α-cristobalite SiO2(101) with a surface Si-CH3 density of 4.9 nm⁻², etch step (*O)3Si(CH3) + HF(g) + NH3(g) → (*O)2SiF(CH3) + *OH + NH3(g) (HF breaking the Si-O back bond, with NH3 as the proton's relay), cell area 1.63 nm² | transition-state theory on HSE06-D3(BJ)//r2SCAN+rVV10 with a CCSD(T) cluster correction (remark: r2SCAN+rVV10 missed its lab check on barriers; the saddle may be that of another motion) | base-10 logarithm of the first-order rate constant in s⁻¹ for reaction of the adsorbed reactant at 25 °C -11.2 | base-10 logarithm of the first-order rate constant in s⁻¹ for reaction of the adsorbed reactant at 250 °C -1.7 | base-10 logarithm of the first-order rate constant in s⁻¹ for reaction of the adsorbed reactant at 600 °C 3.2
a free-standing (101) film of 5 cation layers cut from tetragonal (P42/nmc) HfO2, indexed on a 3.6 × 3.6 × 5.2 Å cell, with 1 × (O added as a peroxide) on each face per 45 Å² cell | LDA on r2SCAN+rVV10 geometries (remark: not checked against measurements; the bare film is only metastable) | peroxide formation energy per added O, referenced to the clean slab and O2 (negative = exothermic) -0.545 eV